DFT results

Calculations on orthorhombic CdZnSnO4 (space group Imma, No. 74) (+1.6% biaxial strain in the (010) plane) with GGA-PBEsol yield a maximum distance from O to its first-shell neighbors of 2.357 Å and an out-of-plane strain ε_⊥ for the (010) orientation of -1.222 %. Calculations on monoclinic InGa3O6 (space group Cm, No. 8) (+3.6% biaxial strain in the (100) plane) with GGA-PBE yield a maximum distance from O to its first-shell neighbors of 2.260 Å and an out-of-plane strain ε_⊥ for the (100) orientation of -6.810 %. With r²SCAN, we obtain for triclinic HfTiZr2O8 (space group P-1, No. 2) a maximum distance from O to its first-shell neighbors of 2.123 Å. Calculations on orthorhombic FePO4 (space group Cmcm, No. 63) (+2% biaxial strain in the (001) plane) with GGA-PBE yield a maximum distance from O to its first-shell neighbors of 1.579 Å and an out-of-plane strain ε_⊥ for the (001) orientation of -1.454 %. With GGA-PBEsol, we obtain for β-Lu2Si2O7 (-2.4% uniaxial strain along [100]) a maximum distance from O to its first-shell neighbors of 1.644 Å and an average Poisson strain of 0.872 %. Calculations on M'-GdTaO4 (+3% biaxial strain in the (100) plane) with GGA-PBEsol yield a maximum distance from O to its first-shell neighbors of 2.004 Å and an out-of-plane strain ε_⊥ for the (100) orientation of -2.210 %. Calculations on Sc2HfO5 (space group Cmc21) (-3.6% uniaxial strain along [100]) with GGA-PBEsol yield a maximum distance from O to its first-shell neighbors of 2.288 Å and an average Poisson strain of 1.191 %. With GGA-PBEsol, we obtain for SnGe3O8 (space group P2) (+1% uniaxial strain along [001]) a maximum distance from O to its first-shell neighbors of 2.096 Å and an average Poisson strain of -0.303 %. With r²SCAN+D3(BJ), we obtain for MnC2O6 (space group P21/c) (-2.4% biaxial strain in the (001) plane) a maximum distance from O to its first-shell neighbors of 1.299 Å and an out-of-plane strain ε_⊥ for the (001) orientation of 2.010 %. Calculations on orthorhombic TiWO5 (space group Pmn2_1, No. 31) (-1% uniaxial strain along [010]) with GGA-PBE yield a maximum distance from O to its first-shell neighbors of 2.010 Å and an average Poisson strain of 0.169 %. Calculations on orthorhombic NdOCl (space group Cmme, No. 67) (+2% uniaxial strain along [100]) with GGA-PBE yield a maximum distance from O to its first-shell neighbors of 2.346 Å and an average Poisson strain of -0.656 %. With GGA-PBEsol, we obtain for orthorhombic BaTiO3 (+1.5% uniaxial strain along [010]) a maximum distance from O to its first-shell neighbors of 1.979 Å and an average Poisson strain of -0.169 %. Calculations on orthorhombic SrTiO2Se (space group Pmm2, No. 25) with LDA yield a maximum distance from O to its first-shell neighbors of 1.913 Å. Calculations on monoclinic BaTi2O5 (space group C2/m, No. 12) (+1.5% biaxial strain in the (001) plane) with GGA-PBE yield a maximum distance from O to its first-shell neighbors of 2.190 Å and an out-of-plane strain ε_⊥ for the (001) orientation of -1.975 %. Calculations on SnGeSi6O16 (space group C2) (-1% biaxial strain in the (010) plane) with GGA-PBEsol yield a maximum distance from O to its first-shell neighbors of 1.768 Å and an out-of-plane strain ε_⊥ for the (010) orientation of 0.137 %. Calculations on orthorhombic TiV2NbO8 (space group Cmmm, No. 65) (-1% uniaxial strain along [100]) with GGA-PBE yield a maximum distance from O to its first-shell neighbors of 2.013 Å and an average Poisson strain of 0.143 %.